Simulation summary

Sn$_2$Ca [P$\bar{3}$m1] (under uniaxial strain of +1.5% in the [11$\bar{2}$0] direction) was studied in HISS, where its total energy per atom referenced to zero strain equals 1.330 meV/atom and its uniaxial tensile stress (negative in compression) equals 0.786 GPa.

NiTa [P4/nmm] (+1.5% biaxial strain parallel to (001), zero out-of-plane strain) was studied in EAM (force field), where its total energy per atom referenced to zero strain equals 4.937 meV/atom and its average in-plane stress (tensile positive) equals 3.574 GPa.

Ba2SrCl6 [P-62m] (+3% shear strain between [1-100] and [0001]) was studied in DFT (r2SCAN), where its total energy per atom referenced to zero strain equals 1.606 meV/atom and its shear stress σ$_s$ equals 0.614 GPa.

NbAlBa$_2$O$_6$ [Fm$\bar{3}$m] (under uniaxial strain of +1% in the [111] direction) was studied in MACE-MPA-0 (machine-learned potential), where its total energy per atom referenced to zero strain equals 1.153 meV/atom and its uniaxial tensile stress (negative in compression) equals 2.816 GPa.

Within WC, AlGa$_5$P$_4$As$_2$ [P3m1] (+2% axial strain along [11$\bar{2}$0] at fixed cross-section) is found to have a total energy per atom referenced to zero strain of 3.500 meV/atom and a uniaxial tensile stress (negative in compression) of 2.607 GPa.

Within DFT (r2SCAN), Mg$_2$SSe [P$\bar{4}$m2] (under uniaxial strain of +2.4% in the [001] direction) is found to have a total energy per atom referenced to zero strain of 1.360 meV/atom and a uniaxial tensile stress (negative in compression) of 0.796 GPa.

gamma-Si$_3$N$_4$ (+3% biaxial strain parallel to (111), zero out-of-plane strain) was studied in DFT (PBEsol), where its total energy per atom referenced to zero strain equals 36.20 meV/atom and its average in-plane stress (tensile positive) equals 21.79 GPa.

NaK$_2$RbBr$_4$ [P2/m] ((001) in-plane biaxial strain of +1.5%) was studied in DFT (r2SCAN), where its total energy per atom referenced to zero strain equals 1.092 meV/atom and its average in-plane stress (tensile positive) equals 0.327 GPa.